Calculated properties

[PBEsol] SrCaPtZn (F-43m): elastic Debye temperature θD = 197.4 K
[HSE06] Ta2VCo2Ru (C2/m): elastic Debye temperature θD = 407.0 K
[HSE06] AlInPBi (#25): elastic Debye temperature θD = 247.8 K
[PBEsol] Be2CuGaS4 (I-42m): elastic Debye temperature θD = 487.0 K
[PBEsol] TaWZr2C4 (#25): elastic Debye temperature θD = 397.6 K
[PET-OMat-S (machine-learned potential)] MgCd3SeTe3 (Amm2): elastic Debye temperature θD = 164.4 K
[PBEsol] Hf2GaC (R-3m): elastic Debye temperature θD = 382.1 K
[PBEsol] CsTiO6Br (P312): elastic Debye temperature θD = 307.2 K
[PET-OMat-S (machine-learned potential)] Ba2Se2S (#2): elastic Debye temperature θD = 194.8 K
[PBEsol] La2CuZnN (P4/mmm): elastic Debye temperature θD = 312.6 K
[PBEsol] LaScO3 (#11): elastic Debye temperature θD = 411.2 K
[SevenNet-l3i5 (machine-learned potential)] In2Ga2PSb3 (#8): elastic Debye temperature θD = 205.2 K